Relaxed structures from a DFT study of interstitial Be at the threading edge (a-type) dislocation in AlN (P63mc)

They can include metastable forms and reference structures, such as a clean host or a free molecule. Learned potentials proposed many of the starting structures, and made any amorphous part.

The defect in the dipole's cell (Al340BeN340, charge -2), relaxed in r2SCAN:
681
Lattice="26.4386 0 -0.0002 1.6211 26.9622 -0.0001 0 0 9.9566" pbc="T T T"
Al 16.259 11.095 -0.001
Al 17.781 13.775 -0.001
Al 14.874 13.991 -0.001
Al 16.397 16.67 0.002
Al 13.459 16.853 0.002
Al 18.009 19.339 0
Al 15.035 19.513 0.007
Al 12.018 19.627 0.002
Al 20.062 21.661 0.009
Al 16.809 22.121 0.002
Al 13.676 22.265 0.003
Al 15.449 24.831 -0.001
N 8.981 9.047 1.828
N 22.19 16.282 1.837
N 25.09 16.419 1.833
N 23.61 19.05 1.79
N 26.424 19.33 1.825
N 24.468 21.845 1.825
N 18.926 0.139 1.908
N 22.199 0.123 1.895
N 15.597 0.337 1.911
N 25.522 0.277 1.89
N 2.404 0.456 1.891
N 5.709 0.618 1.898
N 12.271 0.557 1.908
N 8.987 0.673 1.905
N 20.573 2.795 1.899
N 23.806 2.822 1.896
N 17.336 2.869 1.906
N 0.651 2.952 1.895
N 3.969 3.125 1.898
N 14.033 3.052 1.909
N 7.326 3.319 1.905
N 10.676 3.287 1.909
N 19.015 5.498 1.9
N 22.186 5.471 1.895
N 25.372 5.525 1.895
N 15.816 5.609 1.908
N 2.165 5.66 1.899
N 12.535 5.825 1.915
N 5.466 5.877 1.909
N 8.977 6.243 1.939
N 20.659 8.182 1.89
N 23.717 8.188 1.886
N 17.619 8.264 1.893
N 26.768 8.285 1.885
N 14.628 8.433 1.892
N 3.331 8.47 1.882
N 11.749 8.711 1.868
N 6.204 8.757 1.86
N 19.209 10.948 1.885
N 22.186 10.892 1.878
N 25.168 10.954 1.874
N 1.678 11.125 1.875
N 16.266 11.109 1.889
N 13.364 11.341 1.884
N 4.583 11.37 1.872
N 7.483 11.608 1.863
N 10.477 11.595 1.867
N 20.712 13.625 1.873
N 23.66 13.621 1.86
N 17.79 13.786 1.886
N 26.587 13.783 1.863
N 3.056 14.018 1.87
N 14.884 14.007 1.889
N 5.985 14.222 1.872
N 11.965 14.213 1.882
N 8.977 14.288 1.875
N 19.296 16.445 1.877
N 1.542 16.676 1.857
N 16.396 16.681 1.892
N 4.481 16.867 1.869
N 13.461 16.867 1.889
N 7.47 16.965 1.878
N 10.477 16.965 1.884
N 20.851 19.108 1.944
N 17.979 19.341 1.891
N 2.923 19.511 1.859
N 15.022 19.524 1.895
N 5.931 19.626 1.875
N 12.013 19.634 1.891
N 8.973 19.668 1.885
N 16.808 22.119 1.903
N 27.586 22.098 1.851
N 4.268 22.235 1.874
N 7.405 22.32 1.886
N 10.539 22.332 1.895
N 13.67 22.263 1.901
N 22.191 24.333 1.902
N 18.756 24.581 1.91
N 25.612 24.562 1.875
N 2.491 24.763 1.879
N 15.436 24.817 1.909
N 5.749 24.908 1.888
N 8.975 24.983 1.896
N 12.191 24.954 1.903
N 20.029 21.854 2.013
Al 22.211 18.037 2.438
Al 25.072 18.197 2.418
Al 1.493 18.473 2.449
Be 23.66 20.548 2.439
Al 26.111 21.103 2.42
Al 23.985 23.581 2.426
Al 27.324 23.859 2.445
Al 18.944 1.95 2.48
Al 22.188 1.931 2.474
Al 15.653 2.129 2.485
Al 25.471 2.064 2.473
Al 2.342 2.239 2.476
Al 5.675 2.416 2.478
Al 12.322 2.353 2.486
Al 8.996 2.481 2.483
Al 20.593 4.593 2.481
Al 23.786 4.62 2.479
Al 0.576 4.739 2.48
Al 17.395 4.667 2.486
Al 14.141 4.84 2.491
Al 3.854 4.907 2.483
Al 7.227 5.109 2.502
Al 10.798 5.067 2.514
Al 19.111 7.297 2.487
Al 22.188 7.269 2.483
Al 25.272 7.322 2.482
Al 1.901 7.449 2.485
Al 16.059 7.405 2.492
Al 4.899 7.637 2.488
Al 13.063 7.593 2.495
Al 7.714 7.935 2.499
Al 10.224 7.903 2.498
Al 20.682 9.978 2.484
Al 23.693 9.984 2.479
Al 17.69 10.064 2.489
Al 26.691 10.082 2.478
Al 14.74 10.236 2.489
Al 3.21 10.266 2.479
Al 6.111 10.527 2.479
Al 11.838 10.492 2.484
Al 8.977 10.744 2.481
Al 19.212 12.742 2.485
Al 22.184 12.681 2.475
Al 25.161 12.744 2.469
Al 1.664 12.922 2.471
Al 16.278 12.912 2.489
Al 13.368 13.135 2.487
Al 4.577 13.156 2.476
Al 10.457 13.347 2.487
Al 7.495 13.357 2.483
Al 20.705 15.409 2.477
Al 23.665 15.399 2.455
Al 17.79 15.587 2.488
Al 26.593 15.574 2.456
Al 3.059 15.812 2.466
Al 14.883 15.807 2.49
Al 5.996 15.996 2.478
Al 11.95 15.99 2.49
Al 8.975 16.059 2.485
Al 19.346 18.232 2.492
Al 16.458 18.484 2.491
Al 4.45 18.652 2.468
Al 7.46 18.747 2.478
Al 10.488 18.748 2.486
Al 13.496 18.656 2.491
Al 18.304 21.109 2.495
Al 2.74 21.29 2.453
Al 15.205 21.307 2.49
Al 5.855 21.409 2.468
Al 12.091 21.419 2.485
Al 8.975 21.453 2.478
Al 20.371 23.613 2.491
Al 17.038 23.882 2.489
Al 4.152 24.015 2.461
Al 13.785 24.046 2.485
Al 7.377 24.107 2.472
Al 10.578 24.119 2.48
Al 22.182 26.177 2.466
Al 25.513 26.341 2.462
Al 18.841 26.366 2.481
Al 2.402 26.538 2.466
Al 15.514 26.601 2.486
Al 5.707 26.696 2.471
Al 12.23 26.748 2.482
Al 8.978 26.778 2.477
Al 21.16 20.652 3.006
N 23.06 20.702 3.946
N 7.683 7.842 4.349
N 8.975 10.714 4.337
N 23.664 15.372 4.336
N 26.601 15.555 4.342
N 22.117 17.979 4.303
N 25.035 18.183 4.294
N 1.481 18.455 4.341
N 26.033 21.095 4.334
N 23.962 23.671 4.345
N 18.939 1.982 4.393
N 22.191 1.96 4.386
N 25.475 2.095 4.382
N 15.647 2.162 4.397
N 2.345 2.269 4.385
N 5.678 2.443 4.393
N 12.312 2.386 4.401
N 8.994 2.507 4.398
N 20.595 4.608 4.387
N 23.788 4.636 4.383
N 17.396 4.684 4.392
N 0.574 4.758 4.383
N 3.849 4.929 4.389
N 14.141 4.862 4.397
N 7.236 5.137 4.399
N 10.769 5.108 4.404
N 19.115 7.293 4.381
N 22.189 7.267 4.377
N 25.269 7.32 4.374
N 1.887 7.441 4.372
N 16.071 7.394 4.381
N 4.866 7.612 4.367
N 13.091 7.567 4.375
N 10.256 7.818 4.352
N 17.682 10.042 4.378
N 20.68 9.961 4.373
N 23.696 9.97 4.368
N 26.697 10.066 4.366
N 3.215 10.246 4.367
N 14.731 10.21 4.378
N 6.114 10.497 4.358
N 11.831 10.461 4.366
N 19.195 12.708 4.371
N 22.183 12.655 4.361
N 25.172 12.722 4.355
N 1.679 12.9 4.36
N 16.254 12.877 4.378
N 4.591 13.133 4.362
N 13.347 13.107 4.375
N 7.501 13.335 4.357
N 10.444 13.324 4.362
N 20.678 15.359 4.358
N 17.752 15.537 4.375
N 3.071 15.79 4.355
N 14.854 15.775 4.38
N 6.004 15.979 4.362
N 8.97 16.044 4.367
N 11.932 15.97 4.374
N 19.251 18.157 4.368
N 16.408 18.449 4.38
N 4.447 18.641 4.36
N 13.472 18.639 4.382
N 7.457 18.739 4.37
N 10.476 18.738 4.377
N 18.21 21.092 4.39
N 2.718 21.292 4.36
N 15.171 21.307 4.394
N 5.848 21.413 4.372
N 12.078 21.421 4.388
N 8.969 21.457 4.38
N 20.397 23.638 4.409
N 17.03 23.913 4.407
N 27.316 23.88 4.361
N 4.15 24.033 4.373
N 7.376 24.123 4.381
N 10.573 24.135 4.388
N 13.777 24.066 4.396
N 22.172 26.226 4.392
N 18.836 26.405 4.398
N 25.517 26.382 4.378
N 2.405 26.569 4.377
N 15.505 26.637 4.399
N 5.71 26.722 4.384
N 8.978 26.801 4.389
N 12.224 26.773 4.395
Al 23.475 19.056 4.823
Al 24.264 21.851 4.809
Al 5.45 5.885 4.943
Al 8.98 6.296 4.869
Al 25.066 16.429 4.936
Al 1.535 16.665 4.947
Al 26.35 19.311 4.926
Al 27.509 22.086 4.939
Al 25.579 24.572 4.939
Al 22.191 0.139 4.956
Al 18.916 0.158 4.965
Al 25.514 0.297 4.956
Al 15.602 0.353 4.975
Al 2.398 0.478 4.96
Al 5.708 0.637 4.964
Al 12.276 0.575 4.973
Al 8.989 0.688 4.968
Al 20.572 2.806 4.965
Al 23.805 2.838 4.961
Al 17.335 2.884 4.969
Al 0.646 2.972 4.961
Al 3.964 3.148 4.962
Al 14.037 3.071 4.97
Al 7.326 3.34 4.959
Al 10.678 3.31 4.963
Al 19.02 5.504 4.969
Al 22.186 5.478 4.966
Al 25.366 5.535 4.962
Al 15.827 5.616 4.967
Al 2.151 5.671 4.959
Al 12.549 5.831 4.952
Al 20.66 8.179 4.971
Al 23.715 8.188 4.967
Al 17.623 8.257 4.975
Al 26.763 8.282 4.966
Al 14.635 8.418 4.976
Al 3.322 8.458 4.968
Al 6.207 8.722 4.961
Al 11.747 8.679 4.966
Al 8.978 8.989 4.95
Al 19.203 10.936 4.975
Al 22.185 10.887 4.969
Al 25.17 10.948 4.964
Al 1.683 11.114 4.964
Al 16.258 11.092 4.978
Al 13.355 11.321 4.975
Al 4.592 11.351 4.966
Al 7.492 11.581 4.968
Al 10.465 11.568 4.971
Al 20.702 13.611 4.972
Al 23.658 13.619 4.959
Al 17.776 13.767 4.979
Al 26.59 13.778 4.955
Al 3.065 14.003 4.96
Al 14.871 13.988 4.978
Al 5.994 14.205 4.967
Al 11.953 14.195 4.976
Al 8.976 14.274 4.971
Al 22.164 16.276 4.963
Al 19.272 16.417 4.99
Al 16.387 16.662 4.98
Al 4.48 16.854 4.961
Al 13.454 16.852 4.98
Al 7.469 16.956 4.969
Al 10.474 16.955 4.975
Al 20.744 19.037 5.034
Al 17.957 19.315 4.995
Al 2.889 19.499 4.952
Al 15.02 19.512 4.987
Al 5.918 19.62 4.965
Al 12.012 19.627 4.981
Al 8.969 19.664 4.973
Al 19.91 21.781 5.043
Al 16.798 22.114 5.004
Al 4.242 22.238 4.956
Al 7.397 22.325 4.967
Al 10.54 22.335 4.975
Al 13.673 22.265 4.983
Al 22.154 24.366 4.956
Al 18.774 24.584 5
Al 2.47 24.774 4.951
Al 15.448 24.83 4.981
Al 5.742 24.922 4.961
Al 8.976 24.995 4.968
Al 12.197 24.965 4.974
N 23.546 19.024 6.698
N 24.287 21.856 6.73
N 11.749 8.712 6.846
N 6.203 8.758 6.838
N 8.98 9.047 6.806
N 7.482 11.608 6.841
N 10.476 11.595 6.845
N 23.66 13.619 6.838
N 26.584 13.788 6.841
N 3.054 14.02 6.848
N 5.983 14.223 6.85
N 22.184 16.265 6.827
N 25.077 16.428 6.813
N 1.535 16.68 6.835
N 4.476 16.868 6.847
N 20.834 19.072 6.832
N 26.382 19.329 6.808
N 2.903 19.51 6.837
N 19.88 21.938 6.846
N 27.522 22.084 6.831
N 22.195 0.124 6.875
N 18.923 0.15 6.885
N 15.592 0.349 6.889
N 25.519 0.273 6.868
N 2.402 0.453 6.87
N 5.708 0.617 6.877
N 12.27 0.559 6.887
N 8.986 0.673 6.883
N 20.573 2.797 6.877
N 23.806 2.822 6.874
N 17.335 2.872 6.885
N 0.65 2.95 6.874
N 3.968 3.124 6.876
N 14.031 3.055 6.887
N 7.326 3.319 6.883
N 10.675 3.287 6.887
N 19.015 5.5 6.879
N 22.186 5.472 6.874
N 25.372 5.525 6.873
N 15.816 5.61 6.886
N 2.164 5.66 6.878
N 12.534 5.826 6.894
N 5.466 5.877 6.887
N 8.977 6.243 6.917
N 20.659 8.182 6.868
N 23.717 8.188 6.865
N 17.618 8.264 6.872
N 26.768 8.285 6.863
N 14.627 8.433 6.87
N 3.331 8.471 6.86
N 19.207 10.946 6.863
N 22.186 10.892 6.856
N 25.168 10.954 6.852
N 1.677 11.127 6.853
N 16.265 11.108 6.868
N 13.364 11.341 6.862
N 4.583 11.371 6.851
N 20.708 13.619 6.851
N 17.787 13.785 6.866
N 14.882 14.006 6.867
N 11.964 14.213 6.86
N 8.976 14.289 6.854
N 19.286 16.445 6.867
N 16.39 16.679 6.869
N 13.458 16.866 6.867
N 7.467 16.966 6.856
N 10.475 16.965 6.862
N 17.965 19.34 6.874
N 15.016 19.521 6.875
N 5.922 19.625 6.854
N 12.009 19.633 6.87
N 8.968 19.668 6.863
N 16.792 22.112 6.892
N 4.249 22.231 6.852
N 7.398 22.319 6.864
N 10.535 22.331 6.873
N 13.665 22.262 6.88
N 22.182 24.347 6.886
N 18.74 24.619 6.907
N 25.595 24.55 6.854
N 2.481 24.754 6.857
N 15.433 24.82 6.887
N 5.745 24.906 6.866
N 8.973 24.982 6.875
N 12.19 24.954 6.882
Al 25.161 12.744 7.448
Al 1.662 12.925 7.449
Al 23.663 15.396 7.439
Al 26.584 15.581 7.434
Al 3.053 15.815 7.445
Al 22.146 18.029 7.428
Al 25.022 18.212 7.397
Al 1.468 18.478 7.428
Al 4.437 18.654 7.446
Al 26.003 21.094 7.39
Al 2.707 21.289 7.427
Al 5.844 21.409 7.445
Al 23.954 23.607 7.414
Al 27.312 23.852 7.426
Al 4.146 24.012 7.439
Al 22.17 26.183 7.449
Al 25.509 26.338 7.439
Al 2.399 26.533 7.443
Al 5.706 26.694 7.449
Al 22.187 1.931 7.453
Al 18.944 1.955 7.459
Al 15.65 2.136 7.465
Al 25.47 2.062 7.452
Al 2.341 2.237 7.454
Al 5.675 2.415 7.457
Al 12.322 2.355 7.465
Al 8.996 2.481 7.461
Al 20.593 4.595 7.46
Al 23.786 4.62 7.457
Al 0.575 4.738 7.458
Al 17.395 4.669 7.464
Al 14.14 4.842 7.469
Al 3.854 4.906 7.461
Al 7.227 5.108 7.48
Al 10.797 5.068 7.493
Al 19.111 7.298 7.466
Al 22.188 7.269 7.462
Al 25.272 7.322 7.46
Al 1.901 7.449 7.463
Al 16.059 7.405 7.471
Al 4.898 7.637 7.467
Al 13.062 7.594 7.474
Al 7.714 7.935 7.477
Al 10.224 7.903 7.476
Al 20.681 9.978 7.463
Al 23.693 9.984 7.458
Al 17.689 10.064 7.468
Al 26.691 10.083 7.457
Al 14.739 10.236 7.468
Al 3.209 10.267 7.457
Al 6.11 10.527 7.458
Al 11.837 10.492 7.463
Al 8.976 10.744 7.459
Al 19.209 12.74 7.464
Al 22.183 12.681 7.454
Al 16.276 12.912 7.468
Al 13.367 13.135 7.466
Al 4.575 13.157 7.454
Al 10.455 13.347 7.466
Al 7.494 13.357 7.461
Al 20.694 15.403 7.458
Al 17.785 15.589 7.473
Al 14.88 15.807 7.469
Al 5.993 15.997 7.456
Al 11.948 15.99 7.468
Al 8.972 16.059 7.463
Al 19.363 18.27 7.487
Al 16.457 18.484 7.478
Al 7.455 18.747 7.456
Al 10.484 18.747 7.464
Al 13.493 18.655 7.471
Al 23.067 20.624 7.453
Al 18.355 21.114 7.477
Al 15.204 21.304 7.472
Al 12.088 21.418 7.464
Al 8.971 21.453 7.456
Al 20.354 23.562 7.472
Al 17.04 23.878 7.465
Al 13.785 24.045 7.462
Al 7.375 24.106 7.45
Al 10.576 24.119 7.458
Al 18.837 26.384 7.47
Al 15.514 26.602 7.463
Al 12.23 26.748 7.46
Al 8.978 26.777 7.455
N 23.182 20.69 9.22
N 1.887 7.442 9.35
N 4.866 7.612 9.345
N 7.684 7.842 9.327
N 10.256 7.818 9.33
N 23.696 9.97 9.346
N 26.697 10.066 9.345
N 3.216 10.246 9.345
N 6.114 10.497 9.336
N 11.832 10.462 9.345
N 8.975 10.714 9.315
N 22.184 12.657 9.34
N 25.172 12.723 9.334
N 1.681 12.898 9.337
N 4.592 13.133 9.34
N 7.502 13.335 9.335
N 10.446 13.324 9.34
N 20.687 15.365 9.336
N 23.666 15.374 9.317
N 26.608 15.549 9.319
N 3.074 15.79 9.334
N 6.006 15.979 9.34
N 8.972 16.044 9.346
N 22.137 18.019 9.308
N 25.054 18.172 9.273
N 1.493 18.454 9.316
N 4.452 18.641 9.337
N 7.46 18.739 9.348
N 26.087 21.107 9.295
N 2.737 21.293 9.332
N 5.854 21.413 9.348
N 23.988 23.656 9.344
N 27.328 23.887 9.34
N 18.941 1.979 9.373
N 22.191 1.958 9.365
N 25.476 2.096 9.36
N 15.648 2.16 9.377
N 2.345 2.271 9.362
N 5.678 2.444 9.371
N 12.313 2.387 9.379
N 8.994 2.507 9.376
N 20.595 4.607 9.365
N 23.788 4.636 9.361
N 17.396 4.684 9.37
N 0.574 4.759 9.361
N 3.849 4.93 9.367
N 14.141 4.862 9.376
N 7.236 5.138 9.377
N 10.769 5.108 9.382
N 19.116 7.293 9.359
N 22.189 7.267 9.356
N 25.269 7.32 9.352
N 16.071 7.395 9.36
N 13.092 7.568 9.353
N 17.683 10.044 9.356
N 20.68 9.962 9.351
N 14.732 10.212 9.357
N 19.198 12.712 9.351
N 16.259 12.882 9.357
N 13.35 13.108 9.354
N 17.765 15.549 9.359
N 14.862 15.78 9.359
N 11.936 15.97 9.352
N 19.32 18.193 9.363
N 16.435 18.459 9.367
N 13.481 18.64 9.362
N 10.48 18.738 9.356
N 18.236 21.126 9.38
N 15.174 21.308 9.377
N 12.079 21.421 9.366
N 8.971 21.457 9.358
N 20.405 23.589 9.408
N 17.026 23.921 9.382
N 4.154 24.035 9.351
N 7.377 24.123 9.359
N 10.574 24.135 9.367
N 13.777 24.067 9.375
N 22.173 26.215 9.373
N 18.841 26.401 9.386
N 25.52 26.385 9.352
N 2.408 26.572 9.354
N 15.505 26.639 9.378
N 5.711 26.724 9.361
N 8.978 26.801 9.368
N 12.224 26.774 9.373
Al 8.98 6.296 9.847
Al 22.192 0.135 9.932
Al 18.92 0.152 9.945
Al 25.516 0.299 9.934
Al 2.4 0.48 9.938
Al 5.709 0.637 9.942
Al 8.989 0.688 9.946
Al 20.572 2.805 9.944
Al 23.804 2.837 9.939
Al 17.336 2.883 9.948
Al 0.647 2.973 9.939
Al 3.965 3.148 9.94
Al 14.038 3.07 9.948
Al 7.326 3.341 9.937
Al 10.678 3.31 9.941
Al 19.02 5.504 9.947
Al 22.186 5.478 9.944
Al 25.366 5.535 9.94
Al 15.828 5.616 9.946
Al 2.151 5.672 9.937
Al 12.549 5.831 9.93
Al 5.45 5.885 9.921
Al 20.66 8.18 9.949
Al 23.715 8.188 9.945
Al 26.763 8.282 9.944
Al 3.322 8.458 9.946
Al 6.207 8.722 9.939
Al 11.747 8.679 9.945
Al 8.978 8.989 9.929
Al 22.185 10.888 9.947
Al 25.169 10.949 9.943
Al 1.683 11.113 9.942
Al 4.592 11.35 9.944
Al 7.492 11.581 9.946
Al 10.466 11.568 9.949
Al 23.658 13.622 9.937
Al 26.592 13.775 9.933
Al 3.066 14.002 9.937
Al 5.995 14.205 9.945
Al 8.977 14.274 9.949
Al 22.167 16.301 9.926
Al 19.294 16.448 9.95
Al 25.076 16.423 9.91
Al 1.538 16.665 9.923
Al 4.482 16.854 9.938
Al 7.471 16.956 9.947
Al 23.526 19.048 9.897
Al 20.818 19.255 9.939
Al 26.365 19.32 9.891
Al 2.898 19.501 9.928
Al 5.922 19.62 9.942
Al 24.369 21.844 9.901
Al 27.542 22.093 9.907
Al 4.252 22.239 9.932
Al 7.401 22.325 9.944
Al 22.165 24.34 9.928
Al 18.784 24.56 9.949
Al 25.591 24.578 9.92
Al 2.477 24.78 9.93
Al 5.745 24.924 9.939
Al 8.977 24.995 9.946
Al 15.604 0.349 9.952
Al 12.276 0.575 9.95
Al 17.623 8.258 9.953
Al 14.636 8.419 9.955
Al 19.204 10.939 9.954
Al 13.355 11.322 9.953
Al 20.705 13.618 9.95
Al 11.954 14.195 9.954
Al 10.476 16.955 9.954
Al 8.972 19.664 9.951
Al 10.542 22.335 9.952
Al 12.198 24.965 9.952
